Simulation summary

- α-quartz SiO<sub>2</sub>, (0001)-oriented surface, d<sub>slab</sub> = 7.4 Å: PBE+D3 computed band gap 3.5 eV; vs measured: bulk SiO2 (quartz, P3121): band gap = 9.0 eV (approximate)
- ordered Ta<sub>0.5</sub>Nb<sub>0.5</sub>C [P-6m2], (11-20)-oriented surface, d<sub>slab</sub> = 7.4 Å: GGA-PBEsol computed band gap 0.0 eV